Ba2In3GaO8 (space group R-3m)
functional: MACE-MPA-0 (machine-learned potential)
remark: doubtful: the cell and its end members may not have kept one structure
energy of mixing from BaIn2O4 and BaGa2O4 in the Fd-3m structure: 4.775 meV/atom

rhombohedral Ba2InGa3O8 (space group R-3m)
functional: PBEsol+D3
remark: doubtful: it includes the strain energy of another functional's geometry
energy of mixing from BaIn2O4 and BaGa2O4 in the Fd-3m structure: -2.054 meV/atom